Computed values

[mBEEF] Y3PdAg2 (P4/mmm), Au substituting for Pd, 1 in 4: density of states within about 0.4 eV of the Fermi level = 0.666 states/eV per atom
[r2SCAN meta-GGA] CdCrO6I (P312) (remark: not the ground state): volume = 12.1 Å³/atom
[r2SCAN+D3(BJ)] Ir2Ti2SiGe (Pmn21) (remark: doubtful: it includes the strain energy of another functional's geometry): formation energy = -0.95 eV/atom
[r2SCAN meta-GGA] Ca4Sr4Ba (I4/mmm), K(Sr), 1 in 12: lattice constant a = 12.53 Å, lattice constant c = 5.913 Å, mean distance from the doped site to its 12 nearest neighbours = 4.208 Å, change in volume per atom = 0.612 %